Calculated properties

Crystal; Symmetry; System; Theory; Remark; Result
amorphous Al2O3 with 7.2 OH groups/nm²; -; intact adsorbed HNEtMe, at a coverage of 0.90/nm²; r2SCAN on r2SCAN+rVV10 geometries; "one small patch, and a learned potential made the glass; the surface is metastable, as it has a lower form"; E_vac(with adsorbate) − E_vac(without adsorbate) -0.60 eV
SiO2/Si0.5Ge0.5(001) strained to Si; -; Si dangling bond (backed by two Si and one Ge, a centre of the Pb family) near the interface, d_int = 0.9 Å (in Si0.5Ge0.5, from interface #1); DFT-HSE06; "one site in one model; this method failed its lab check on Si and SiC"; defect effective U parameter centered on charge state 0 0.68 eV
adsorbate-free In0.5Ga0.5As(110); -; "etch step *AsH2 + *AsH → *As + AsH3(g) (AsH3 forming from AsH2 and a neighbouring AsH; once the site has reacted with 3 HF), 1.46 nm² surface cell"; ωB97M-V//r2SCAN+rVV10; "not checked against measurements; other bonds change too; the alloy is an ordered stand-in; the initial surface may have a lower form"; E_rxn to the separated products, best site found 1.28 eV
Al-on-Ga substitutional defect near the amorphous SiO2/amorphous InGaZnO4 heterointerface; -; depth in a-InGaZnO4 = 0.3 Å, relative to interface 1; DFT-r2SCAN; "one site in one model; shallow levels aren't counted"; stable charge q between the valence and conduction band edges of a-InGaZnO4 0.00 e
β-ZrF4(100); -; reaction Zr(THF)* + 4 F* → Zr vacancy + ZrF4(THF)(g) at a top Zr atom (originally bonded to 6 F), 1.54 nm² cell; RPBE//r2SCAN+rVV10; not checked against measurements; energy to desorb the etch product 0.43 eV
the gas-phase dissociative ionization e⁻ + RuCp(CO)2 → Ru(CO)2 + Cp⁺ + 2 e⁻; -; -; B2GP-PLYP-D3(BJ)//ωB97X-D3(BJ); not checked against measurements; thermochemical onset at 0 K 12.35 eV
the reaction CH3C(CH2)C(CH2)CH2* → CH3C(CH)C(CH2)CH2* + H* on Al-terminated RuAl(100); -; -; rev-vdW-DF2; not checked against measurements; reaction energy relative to isolated adsorbed species, without coadsorbate interactions 0.57 eV
amorphous MoO3 slab with a surface OH density of 4.1 per nm², modeling the native oxide on molybdenum; -; "MoO2Cl2 adsorbed on a full inhibitor layer of aniline (bound by aniline + OH* → C6H6N* + H2O; 2.7 per nm²), less one molecule per cell,, 1.46 nm² periodic slab, gas held at 10 Pa"; transition-state theory on r2SCAN+rVV10; "not checked against measurements; a structure isn't fully relaxed; one patch of a glass that a learned potential made; with estimated vibrations"; base-10 logarithm of the equilibrium fractional coverage of the intact adsorbate at 400 °C, without reactions -5.0
amorphous InGaZnO4 with 6.9 OH per nm²; -; "N atom (bonded to 2 C and Sn; accepting an H bond from O) of intact adsorbed Sn(NMe2)4, coverage 0.86 per nm²"; r2SCAN+rVV10; "one small patch, and a learned potential made the glass; the surface is metastable, as it has a lower form; at best metastable, as a reacted form is lower"; "smallest bond length d(N–C) 1.46 Å; N-C bond length (max) 1.47 Å; N-Sn bond distance 2.09 Å; H-bond distance as acceptor, measured to the H on the donor O 1.68 Å; height above the topmost non-hydrogen atom of the adsorbate-free surface 0.6 Å"
Ag substituting for Si at the Σ11 (113)[1-10] symmetric tilt grain boundary in fluorite CoSi2; -; one solute atom per 0.94 nm²; RPBE; not checked against measurements; ΔE_seg for the lowest-energy segregation site, bulk CoSi2 substitutional reference (negative = attractive) -1.34 eV
orthorhombic Ta3N5; -; Y at the Ta position (Y_Ta), 4c site, 6-fold coordinated by nitrogen, average site–N distance 2.08 Å; DFT-r2SCAN; -; "number of unpaired spins in charge state +4 0.0; number of unpaired spins in charge state +3 1; number of unpaired spins in charge state +2 0.0; number of unpaired spins in charge state +1 1"
Co + Xe system (two neutral atoms in free space); -; lowest unrestricted SCF solution located; scalar-relativistic ωB97M-V; unlike r2SCAN's; "number of unpaired electrons (n_α − n_β) at r = 0.35 Å 3; number of unpaired electrons (n_α − n_β) at r = 2.2 Å 1"
Si(100) 2×1 with both atoms of every dimer bearing one H; -; "etch step (*Ge)(*Si)(*SiH)SiF + HF(g) + H2O(g) → (*Ge)(*Si)SiF2 + *SiH2 + H2O(g) (HF breaking the Si-Si dimer bond, with H2O as the proton's relay; Ge in place of one of the site's Si neighbours), 1.18 nm² surface cell"; rev-vdW-DF2//r2SCAN+rVV10; not checked against measurements; "pre-reaction coadsorption energy of both molecules, negative when bound -0.74 eV; reaction energy from the separated reactants to the separated products -1.43 eV; reaction energy from the separated reactants to the adsorbed products, before desorption -1.62 eV; energy change on desorption of the gaseous product 0.19 eV"
AsH3 on clean β-Ga2O3(010); -; adsorbed without dissociation, 0.73/nm²; RPBE-D3//r2SCAN+rVV10; "not checked against measurements; the surface is metastable, as it has a lower form; at best metastable, as a reacted form is lower in r2SCAN+rVV10"; E_ads (negative for stable adsorption) -0.85 eV
amorphous phase of Ta2O5; -; one N2 molecule, at the migration bottleneck of one glass model, inside a ring with 5 Ta and 5 O members, centred 1.86 Å from the nearest atom before gas insertion, tightest contact 2.59 Å from guest N to host O; rev-vdW-DF2 on r2SCAN+rVV10 geometries; "not checked against measurements; a learned potential made the glass"; "bottleneck energy of the easiest permeation path through the glass, relative to the permeant in vacuum 1.43 eV; activation energy for diffusion, from the most stable site to the top of the easiest path through the glass 1.36 eV"
surface reaction CHCCHCC_ads → CCHCC_ads + CH_ads over Ru(0001); -; -; RPBE//rev-vdW-DF2; not checked against measurements; reaction energy relative to isolated adsorbed species, without coadsorbate interactions 0.09 eV
4H-SiC; P63mc; Gd on C's site, on the 2a site with 4 Si neighbours at a mean 1.89 Å; DD-RSH-CAM; "a further charge may be stable; this method missed its lab check"; lowest stable charge state -1 e
Zn-doped GaN (P63mc, 2.78% of Ga sites substituted, 1.2×10²¹ cm⁻³); -; periodically repeated neutral dopants, lattice constants fixed at the undoped r2SCAN values, no SOC; TASK on r2SCAN geometries; the same calculation in HSE06 missed its lab check; "ΔE_BM (pristine host, rigid-band model, equal hole density) 0.279 eV; optical m* (undoped host, RBA, same hole density p) 1.40 mₑ; unscreened ħω_p (undoped host, rigid bands, same hole concentration) 1.10 eV"
Al-doped wurtzite Ga0.75Sc0.25N with Al on 8.33% of cation sites; -; unstressed single-domain crystal, disorder represented by a single Ga32Sc12Al4N48 quasirandom cell; DFT-r2SCAN; not checked against measurements; "e33 1.51 C/m²; e31 -0.51 C/m²; e15 -0.25 C/m²; e31,f piezoelectric coefficient of a substrate-clamped film -1.18 C/m²"
vapor-phase abstraction reaction between CuCl and SiH3 that yields a free Cu atom and SiH3Cl; -; -; PW6B95-D3(BJ)//ωB97X-D3(BJ); the same calculation in ωB97M-V missed its lab check on activation energies; enthalpy of the doublet transition state relative to the separated reactants at 298 K -78.1 kJ mol⁻¹
amorphous In-Ga oxide (In:Ga = 1:5); -; "O atom (neighbours Ga at 1.85 Å (which has 4 O), Ga at 1.88 Å (4 O), In at 2.12 Å (6 O); 2.48 Å from the defect) at an O vacancy (charge +1; the missing O was bonded to 1 In and 2 Ga; nearest metals In at 2.0 Å, Ga at 2.0 Å, Ga at 3.1 Å, Ga at 3.1 Å and Ga at 3.5 Å)"; HSE06 on r2SCAN geometries; "not checked against measurements; a learned potential made the glass; this form is never the stable one in HSE06"; "¹⁷O isotropic hfcc -43.9 MHz; ¹⁷O hyperfine tensor eigenvalue closest to zero -35.5 MHz; principal value of A(¹⁷O) with the second-largest magnitude -35.6 MHz; ¹⁷O hyperfine principal value (largest in magnitude) -60.6 MHz"
In-Ga-Zn oxide (amorphous, 2:1:2 metal atomic ratio); -; "O atom (bonded to 3 In and 1 Zn; 3.95 Å from the defect) at an O vacancy holding two H (charge +2; as one H on metal and a hydroxyl; the missing O was bonded to 2 In and 2 Zn; nearest metals In at 2.2 Å, In at 2.6 Å, Zn at 2.7 Å, Zn at 3.0 Å and In at 3.8 Å)"; HSE06 on r2SCAN geometries; "such values missed their lab check; a learned potential made the glass; the structure isn't a minimum in HSE06"; ¹⁷O quadrupolar coupling constant C_Q -1.55 MHz
interstitial O in amorphous In-Zn oxide (In:Zn = 1:2); -; at a site where it rests at charge 0 as a peroxide ion, with O bonded to Zn at 1.95 Å, Zn at 2.30 Å, In at 2.31 Å, and O bonded to Zn at 1.93 Å, Zn at 2.11 Å, Zn at 2.41 Å; HISS; "a learned potential made the glass; not checked against measurements, and a related check on crystals missed; a single hole may be bound too weakly; one site in one model"; effective correlation energy U -0.70 eV
Al(CH3)F2 adsorbed on the Rh(211) surface; -; -; RPBE//rev-vdW-DF2; "the same calculation in rev-vdW-DF2 missed its lab check; some starts fell apart, so it may be short-lived"; "adsorption energy (negative values indicate binding) -1.04 eV; energy of formation from Al(s), CH4(g), HF(g) and H2(g) -2.91 eV"
reaction Ir(acac)* → Ir(CH3C(O)CC(CH3)O)* + H* on Ir(111); -; acac: acetylacetonate; optB88-vdW//rev-vdW-DF2; the same calculation in rev-vdW-DF2 missed its lab check; forward barrier E_a,fwd, referenced to the adsorbed reactant 0.95 eV
Cu; Fm-3m; equitriaxial tensile stress state; DFT-r2SCAN; -; "Cu–Cu distance for the most elongated neighbor pair under 10% average linear strain 2.779 Å; Cu–Cu distance for the most elongated neighbor pair under 12% average linear strain 2.830 Å; Cu–Cu distance for the most elongated neighbor pair under 14% average linear strain 2.880 Å; Cu–Cu distance for the most elongated neighbor pair under 16% average linear strain 2.931 Å; Cu–Cu distance for the most elongated neighbor pair under 18% average linear strain 2.982 Å"
rutile (TiO2); -; Fe at the Ti position (Fe_Ti), charge 0, spin 2, about D2h symmetry, nucleus: Fe with 6 O at 1.87 to 2.06 Å, part of the defect and with the most spin; PBEsol on HSE06 geometries; -; Voronoi atomic spin population ρ 3.097 electrons
the reaction O2* → 2 O* on N/Ti-terminated TiN(100); -; -; harmonic transition-state theory on RPBE//rev-vdW-DF2; no saddle was found on the path; "log10 of the rate constant of the forward reaction in s⁻¹ at 200 °C 12.9; log10 of the rate constant of the forward reaction in s⁻¹ at 300 °C 13.0; log10 of the rate constant of the forward reaction in s⁻¹ at 400 °C 13.1; 300 °C reverse rate constant per site at unit coverages, log10(k/s⁻¹) -18.0; log10 of the reactive sticking coefficient at 300 °C 0.0"
H-terminated Si0.5Ge0.5(100)-(2×1) with one H per dimer atom; -; "etch step (*Ge)2SiH2 → the surface without it + SiH2(g) (SiH2 leaving; once the site has reacted with 1 H2), cleavage of the 2.38 Å bond of the Si initially coordinated by H at 1.49 and 1.49 Å and Ge at 2.38 and 2.38 Å, cell area 1.22 nm²"; HSE06-D3(BJ)//r2SCAN+rVV10; "its k-points omit Γ, so the gap may be too wide; one random arrangement of the alloy"; "theoretical electronic gap of the starting thin slab model, counting surface states 2.12 eV; HOMO level of the slab before the etch step (E_vac = 0) -5.27 eV; lowest unoccupied level of the slab relative to the vacuum level before reaction -3.15 eV; theoretical gap between the highest occupied and lowest unoccupied levels of the thin slab, surface states included, after the step and loss of any gaseous product 1.06 eV; position of the slab's highest occupied electronic level after the step and loss of any gaseous product (vacuum level set to zero) -5.34 eV; lowest unoccupied energy level of the slab relative to vacuum after the reaction step and removal of any gaseous product -4.29 eV"
In-Ga-Zn oxide (amorphous, 1:3:2 metal atomic ratio); -; "O atom (bonded to 1 In, 1 Ga and 1 Zn; 3.19 Å from the defect) at an O vacancy (charge 0; the missing O was bonded to 2 Ga and 1 Zn; nearest metals Ga at 1.5 Å, Ga at 1.8 Å, Zn at 2.7 Å, Ga at 3.4 Å and Zn at 3.5 Å)"; DFT-r2SCAN; "such values missed their lab check; a learned potential made the glass"; "¹⁷O quadrupolar coupling constant C_Q 3.98 MHz; quadrupole asymmetry parameter η 0.52"
solid Zn(C11H25NPSe)2 (C11H25NPSe has SMILES CC(C)N=P([Se-])(C(C)(C)C)C(C)(C)C); -; molecular crystal, space group P21; rev-vdW-DF2; "this method missed its lab check on differences between like compounds; melting and decomposition are ignored; this method overstates metal-organics' vapor pressures, on average over tenfold; this functional's sublimation energies depend on the pseudopotentials"; "log10(p_vap/Pa) at 25 °C -9.2; log10(p_vap/Pa) at 200 °C 0.4; log10(p_vap/Pa) at 250 °C 2.0; log10(p_vap/Pa) at 300 °C 3.3; temperature for a sublimation pressure of 1 Torr 528 K"
tetragonal (P42/nmc) ZrO2 with Ga on 3.12% of the cation sites and Nb on 3.12% of the cation sites; -; stress-free, one quasi-random Zr30GaNbO64 cell; r2SCAN+rVV10; not checked against measurements; "pseudocubic short-axis length 5.072 Å; intermediate edge length of the pseudocubic cell 5.075 Å; largest of the three pseudocubic cell lengths 5.206 Å"